Task: estimate the rev-vdW-DF2 result for monoclinic NiPS$_3$ (space group No. 12) (sheared by +1.8% between the [010] and [001] axes).
Answer: average nearest-neighbor distance 2.123 Å, shortest S–neighbor distance in the first coordination shell 2.049 Å and maximum first-shell S–neighbour separation r$_{max}$ 2.053 Å

Task: estimate the PBEsol result for trigonal PdTe$_2$ (space group No. 164) (under biaxial strain of +1.6% in the (0001) plane, other dimensions fixed).
Answer: average nearest-neighbor distance 2.717 Å, shortest Te–neighbor distance in the first coordination shell 2.717 Å and maximum first-shell Te–neighbour separation r$_{max}$ 2.717 Å

Q: What does PBE give for a two-dimensional crystal of MoSe$_2$ (lattice fixed to that of MoS$_2$)?
A: The average nearest-neighbor distance is 2.517 Å, the out-of-plane distance between the outermost atoms is 3.439 Å and the mean bond length between the Se site and its 3 nearest neighbours is 2.517 Å.

Q: What does r²SCAN give for WMo6C7 (space group P-6m2) (+1.6% biaxial strain in the (11-20) plane, other dimensions held)?
A: The average nearest-neighbor distance is 2.217 Å, the shortest C–neighbor distance in the first coordination shell is 2.216 Å and the maximum first-shell C–neighbour separation r$_{max}$ is 2.233 Å.

Q: What does PBE give for TiWO5 (space group Pmn21) (+1.6% biaxial strain in the (001) plane, other dimensions held)?
A: The average nearest-neighbor distance is 1.806 Å, the shortest O–neighbor distance in the first coordination shell is 1.678 Å and the maximum first-shell O–neighbour separation r$_{max}$ is 2.035 Å.

Task: estimate the PBEsol result for Ga3AsSb2 (space group I-4m2) (on the lattice of In3AsSb2).
Answer: average nearest-neighbor distance 2.745 Å and mean bond length between the Ga site and its 4 nearest neighbours 2.763 Å

Q: What does PBEsol give for monoclinic V$_2$TaCrC$_4$ (space group No. 12) (lattice fixed to that of V$_2$TaMoC$_4$)?
A: The average nearest-neighbor distance is 2.058 Å and the mean bond length between the Cr site and its 6 nearest neighbours is 2.122 Å.

Task: estimate the PBEsol result for Nb2Al2CN3 (space group Cmmm) (on the lattice of Nb2V2CN3).
Answer: average nearest-neighbor distance 2.110 Å and mean bond length between the Al site and its 6 nearest neighbours 2.135 Å

Task: estimate the PBE result for cubic PbTe (space group No. 221) (lattice fixed to that of InTe).
Answer: average nearest-neighbor distance 3.364 Å and mean bond length between the Pb site and its 8 nearest neighbours 3.364 Å

Q: What does PBE give for hexagonal Zr$_3$Si$_3$N$_8$ (space group No. 174) (lattice fixed to that of Ge$_3$Si$_3$N$_8$)?
A: The average nearest-neighbor distance is 1.786 Å and the mean bond length between the Zr site and its 4 nearest neighbours is 2.033 Å.

Task: estimate the PBE result for trigonal Cd$_2$SeTe (space group No. 156) (under biaxial strain of +2.4% in the (0001) plane, other dimensions fixed).
Answer: average nearest-neighbor distance 2.772 Å, shortest Te–neighbor distance in the first coordination shell 2.868 Å and maximum first-shell Te–neighbour separation r$_{max}$ 2.900 Å

Q: What does rev-vdW-DF2 give for trigonal GeBi$_2$Sb$_2$Se$_7$ (space group No. 156) (sheared by +3% between the [1-100] and [0001] axes)?
A: The average nearest-neighbor distance is 2.843 Å, the shortest Sb–neighbor distance in the first coordination shell is 2.805 Å and the maximum first-shell Sb–neighbour separation r$_{max}$ is 3.025 Å.

Q: What does r²SCAN give for monoclinic In$_3$AlB$_2$N$_6$ (space group No. 8) (lattice fixed to that of Ga$_3$AlB$_2$N$_6$)?
A: The average nearest-neighbor distance is 1.668 Å and the mean bond length between the In site and its 4 nearest neighbours is 2.028 Å.

Task: estimate the r²SCAN result for orthorhombic SnSiGe$_2$ (space group No. 25) (under biaxial strain of -3% in the (010) plane, other dimensions fixed).
Answer: average nearest-neighbor distance 2.450 Å, shortest Sn–neighbor distance in the first coordination shell 2.519 Å and maximum first-shell Sn–neighbour separation r$_{max}$ 2.555 Å

Q: What does PBE give for monoclinic SnGeO$_4$ (space group No. 14) (under biaxial strain of +3% in the (001) plane, other dimensions fixed)?
A: The average nearest-neighbor distance is 1.957 Å, the shortest Sn–neighbor distance in the first coordination shell is 2.075 Å and the maximum first-shell Sn–neighbour separation r$_{max}$ is 2.129 Å.

Q: What does LDA give for orthorhombic WMo$_3$N$_4$ (space group No. 44) (-3.6% uniaxial deformation along [001], cell otherwise fixed)?
A: The average nearest-neighbor distance is 2.119 Å, the shortest Mo–neighbor distance in the first coordination shell is 2.118 Å and the maximum first-shell Mo–neighbour separation r$_{max}$ is 2.166 Å.

Task: estimate the PBEsol result for CdZnSSe (space group Pmc21) (+2.4% uniaxial strain along [010], other dimensions held).
Answer: average nearest-neighbor distance 2.438 Å, shortest Cd–neighbor distance in the first coordination shell 2.546 Å and maximum first-shell Cd–neighbour separation r$_{max}$ 2.628 Å

Q: What does PBEsol give for rock-salt TiN (space group No. 225) (under biaxial strain of +1.5% in the (001) plane, other dimensions fixed)?
A: The average nearest-neighbor distance is 2.102 Å, the shortest Ti–neighbor distance in the first coordination shell is 2.102 Å and the maximum first-shell Ti–neighbour separation r$_{max}$ is 2.134 Å.

Q: What does LDA give for Hf6C5 (space group C2/m) (on the lattice of Nb6C5)?
A: The average nearest-neighbor distance is 2.167 Å and the mean bond length between the Hf site and its 5 nearest neighbours is 2.203 Å.

Task: estimate the PBE+D3(BJ) result for hexagonal ScB$_7$N$_8$ (space group No. 187) (lattice fixed to that of AlB$_7$N$_8$).
Answer: average nearest-neighbor distance 1.507 Å and mean bond length between the Sc site and its 3 nearest neighbours 1.507 Å

Q: What does PBEsol give for ScAgO3 (space group Pm-3m) (on the lattice of LaAgO3)?
A: The average nearest-neighbor distance is 2.183 Å and the mean bond length between the Sc site and its 12 nearest neighbours is 2.851 Å.

Q: What does PBE give for orthorhombic CsPbSnI$_5$ (space group No. 69) (+1% uniaxial deformation along [010], cell otherwise fixed)?
A: The average nearest-neighbor distance is 3.220 Å, the shortest Cs–neighbor distance in the first coordination shell is 4.049 Å and the maximum first-shell Cs–neighbour separation r$_{max}$ is 4.253 Å.

Task: estimate the PBE+D3(BJ) result for orthorhombic W$_3$MoS$_8$ (space group No. 44) (sheared by +0.75% between the [100] and [010] axes).
Answer: average nearest-neighbor distance 2.404 Å, shortest Mo–neighbor distance in the first coordination shell 2.401 Å and maximum first-shell Mo–neighbour separation r$_{max}$ 2.406 Å

Q: What does r²SCAN give for orthorhombic Hf$_2$GeSiO$_8$ (space group No. 35) (sheared by +5.4% between the [001] and [100] axes)?
A: The average nearest-neighbor distance is 1.866 Å, the shortest O–neighbor distance in the first coordination shell is 1.763 Å and the maximum first-shell O–neighbour separation r$_{max}$ is 2.108 Å.

Q: What does PBE give for MgI2O6 (space group P21) (+6.75% shear strain between [010] and [001])?
A: The average nearest-neighbor distance is 1.859 Å, the shortest Mg–neighbor distance in the first coordination shell is 2.022 Å and the maximum first-shell Mg–neighbour separation r$_{max}$ is 2.205 Å.

Task: estimate the r2SCAN+D3(BJ) result for rhombohedral CdCl$_2$ (space group No. 166) (sheared by +3% between the [1-100] and [0001] axes).
Answer: average nearest-neighbor distance 2.637 Å, shortest Cd–neighbor distance in the first coordination shell 2.637 Å and maximum first-shell Cd–neighbour separation r$_{max}$ 2.644 Å

Q: What does PBEsol give for B2 RuAl (space group Pm-3m) (+1% biaxial strain in the (111) plane, other dimensions held)?
A: The average nearest-neighbor distance is 2.578 Å, the shortest Ru–neighbor distance in the first coordination shell is 2.578 Å and the maximum first-shell Ru–neighbour separation r$_{max}$ is 2.601 Å.

Task: estimate the r²SCAN result for VW2N3 (space group Amm2) (+4.5% shear strain between [010] and [100]).
Answer: average nearest-neighbor distance 2.111 Å, shortest N–neighbor distance in the first coordination shell 2.095 Å and maximum first-shell N–neighbour separation r$_{max}$ 2.212 Å

Q: What does rev-vdW-DF2 give for PdSeS (space group Pca21) (+3% biaxial strain in the (010) plane, other dimensions held)?
A: The average nearest-neighbor distance is 2.325 Å, the shortest S–neighbor distance in the first coordination shell is 2.290 Å and the maximum first-shell S–neighbour separation r$_{max}$ is 2.404 Å.

Q: What does PBE give for Si5GeN8 (space group Pm) (+4.5% biaxial strain in the (001) plane, other dimensions held)?
A: The average nearest-neighbor distance is 1.789 Å, the shortest N–neighbor distance in the first coordination shell is 1.751 Å and the maximum first-shell N–neighbour separation r$_{max}$ is 1.900 Å.

Q: What does PBEsol give for a sheet of ZrSSe (+2% biaxial strain in its plane)?
A: The average nearest-neighbor distance is 2.602 Å, the out-of-plane distance between the outermost atoms is 2.955 Å, the shortest Se–neighbor distance in the first coordination shell is 2.696 Å and the maximum first-shell Se–neighbour separation r$_{max}$ is 2.696 Å.

Task: estimate the PBE result for hexagonal Mo$_2$GaC (space group No. 194) (lattice fixed to that of Nb$_2$GaC).
Answer: average nearest-neighbor distance 2.333 Å and mean bond length between the Mo site and its 3 nearest neighbours 2.147 Å